CoPd₂PtSi₄ in Pm, no. 6
functional: DFT-PBEsol
density: 8.705 g/cm3
average nearest-neighbor distance: 2.353 Å
cell length a: 5.443 Å
b lattice parameter: 3.422 Å
lattice constant c: 5.931 Å
β (conventional cell): 90.47 deg

Sc₂YTiO₆ in R32, no. 155
functional: DFT-r2SCAN
density: 4.373 g/cm3
average nearest-neighbor distance: 2.012 Å
cell length a: 5.548 Å
lattice constant c: 13.79 Å
Ti-site bond length averaged over the 3 nearest neighbours: 1.940 Å

AgWK₂I₆ in Fm3̄m, no. 225
functional: DFT-PBEsol
density: 5.188 g/cm3
average nearest-neighbor distance: 3.009 Å
cell length a: 11.31 Å
I-site bond length averaged over the 2 nearest neighbours: 2.829 Å

NiSbS₃ in C2/m, no. 12
functional: rev-vdW-DF2
density: 4.769 g/cm3
average nearest-neighbor distance: 2.357 Å
cell length a: 6.648 Å
b lattice parameter: 10.60 Å
lattice constant c: 5.991 Å
β (conventional cell): 114.1 deg

Cu2Br3 in R-3c
functional: DFT-PBEsol
density: 5.862 g/cm3
average nearest-neighbor distance: 2.558 Å
cell length a: 6.409 Å
lattice constant c: 17.52 Å
Cu-site bond length averaged over the 6 nearest neighbours: 2.576 Å

Cu₅Au₃O₄ in C2, no. 5
functional: DFT-PBEsol
density: 9.456 g/cm3
average nearest-neighbor distance: 1.882 Å
cell length a: 6.019 Å
b lattice parameter: 6.349 Å
lattice constant c: 8.947 Å
β (conventional cell): 92.33 deg

SnCuO₂ in P4mm, no. 99
functional: PBE+D3(BJ)
density: 5.728 g/cm3
average nearest-neighbor distance: 2.029 Å
cell length a: 3.837 Å
Cu-site bond length averaged over the 4 nearest neighbours: 1.950 Å

spinel MgIn2O4 in Fd-3m
functional: DFT-r2SCAN
density: 5.902 g/cm3
average nearest-neighbor distance: 2.074 Å
cell length a: 8.945 Å
Mg-site bond length averaged over the 4 nearest neighbours: 2.031 Å
measured: a = 8.81 Å (spinel, inverse spinel)

W₂HgMgO₈ in P2, no. 3
functional: DFT-PBE
density: 7.966 g/cm3
average nearest-neighbor distance: 1.914 Å
cell length a: 4.961 Å
b lattice parameter: 5.935 Å
lattice constant c: 5.103 Å
β (conventional cell): 91.38 deg

cubic perovskite KNiF3 in Pm-3m, +1.5% biaxial strain in the (001) plane
functional: DFT-PBE
remark: not the ground state
density: 3.735 g/cm3
average nearest-neighbor distance: 2.210 Å
shortest Ni–neighbor distance in the first coordination shell: 2.016 Å
distance from Ni to its farthest first-shell neighbor: 2.065 Å
ε_zz (z normal to the (001) plane): -0.907 %
measured: unstrained KNiF3 (cubic perovskite, Pm-3m): density 3.986 g/cm³ (298 K, X-ray density)

Sn₂Ag₃Co₃ in Pmm2, no. 25
functional: DFT-PBEsol
density: 9.965 g/cm3
average nearest-neighbor distance: 2.635 Å
cell length a: 4.515 Å
b lattice parameter: 5.670 Å
lattice constant c: 4.803 Å
Co-site bond length averaged over the 12 nearest neighbours: 2.778 Å

GaCuSSe in P3m1, no. 156
functional: PBE+D3(BJ)
density: 4.781 g/cm3
average nearest-neighbor distance: 2.327 Å
cell length a: 3.781 Å
lattice constant c: 13.71 Å
Cu-site bond length averaged over the 4 nearest neighbours: 2.272 Å

GaPb₄ in I4/mmm, no. 139
functional: DFT-PBE
density: 10.14 g/cm3
average nearest-neighbor distance: 3.366 Å
cell length a: 3.539 Å
lattice constant c: 23.50 Å
Ga-site bond length averaged over the 8 nearest neighbours: 3.250 Å

Co4GePb in P-6m2
functional: DFT-PBE
density: 10.63 g/cm3
average nearest-neighbor distance: 2.424 Å
cell length a: 4.239 Å
lattice constant c: 5.174 Å
Pb-site bond length averaged over the 11 nearest neighbours: 2.676 Å

CdHgSSe in P3m1
functional: DFT-PBE
density: 6.194 g/cm3
average nearest-neighbor distance: 2.610 Å
cell length a: 4.318 Å
lattice constant c: 7.041 Å
Hg-site bond length averaged over the 4 nearest neighbours: 2.644 Å

BaSc2HfO6 in P4/mmm
functional: DFT-PBE
density: 6.353 g/cm3
average nearest-neighbor distance: 2.150 Å
cell length a: 4.000 Å
lattice constant c: 8.197 Å
Ba-site bond length averaged over the 4 nearest neighbours: 2.828 Å

Au3Zn in R-3m
functional: DFT (LDA)
density: 17.10 g/cm3
average nearest-neighbor distance: 2.705 Å
cell length a: 2.874 Å
lattice constant c: 26.71 Å
Au-site bond length averaged over the 12 nearest neighbours: 2.848 Å

ReWS₂Se₂ in Pm, no. 6
functional: PBE+D3(BJ)
density: 8.814 g/cm3
average nearest-neighbor distance: 2.437 Å
cell length a: 5.617 Å
b lattice parameter: 3.153 Å
lattice constant c: 12.60 Å
β (conventional cell): 91.20 deg

Pt3Zn3Ge2 in R3m
functional: DFT-PBEsol
density: 11.87 g/cm3
average nearest-neighbor distance: 2.491 Å
cell length a: 4.164 Å
lattice constant c: 25.91 Å
avg. 1NN shell distance (Ge site): 2.743 Å

Au₂RbKO₄ in Amm2, no. 38
functional: DFT-PBEsol
density: 5.902 g/cm3
average nearest-neighbor distance: 2.183 Å
cell length a: 6.019 Å
b lattice parameter: 4.543 Å
lattice constant c: 11.99 Å
K-site bond length averaged over the 6 nearest neighbours: 2.853 Å

half-Heusler TiNiSn in F-43m, +2.25% biaxial strain in the (001) plane
functional: DFT-PBE
density: 6.899 g/cm3
average nearest-neighbor distance: 2.602 Å
shortest Ni–neighbor distance in the first coordination shell: 2.602 Å
distance from Ni to its farthest first-shell neighbor: 2.602 Å
ε_zz (z normal to the (001) plane): -1.459 %
measured: unstrained TiNiSn (AgAsMg type, F-43m): density 7.14 g/cm³ (powder, X-ray density)

AlScSiO in R3̄m, no. 166
functional: DFT-r2SCAN
density: 3.014 g/cm3
average nearest-neighbor distance: 2.112 Å
cell length a: 3.814 Å
lattice constant c: 30.45 Å
Si-site bond length averaged over the 3 nearest neighbours: 2.396 Å

ZnCr2O4 in Fd-3m, +2.4% biaxial strain in the (001) plane
functional: DFT-PBEsol
remark: not the ground state
density: 5.315 g/cm3
average nearest-neighbor distance: 1.978 Å
shortest Zn–neighbor distance in the first coordination shell: 1.990 Å
distance from Zn to its farthest first-shell neighbor: 1.990 Å
ε_zz (z normal to the (001) plane): -2.755 %
measured: unstrained ZnCr2O4 (spinel, Fd-3m): density 5.3 g/cm³

As₃Al₃N₄Sb₂ in P3m1, no. 156
functional: rev-vdW-DF2
density: 5.142 g/cm3
average nearest-neighbor distance: 2.124 Å
cell length a: 3.139 Å
lattice constant c: 22.91 Å
avg. 1NN shell distance (As site): 2.707 Å